Calculated properties

Crystal, System, Theory, Remark, m*_opt (holes) [m_0], Unscreened plasma frequency [eV]
bulk AlP (F-43m) in which 1.56% of the aluminum sites are occupied by beryllium (impurity density 3.8×10²⁰ cm⁻³), "periodically doped with neutral impurities, r2SCAN cell parameters from before doping, excluding SOC", LAK on r2SCAN geometries, the same calculation in HSE06 missed its lab check, 0.688, 0.873